WP2 in Cmc21 by r2SCAN+D3(BJ)-ATM+SOC => density of states within about 0.4 eV of the Fermi energy 0.173 states/eV per atom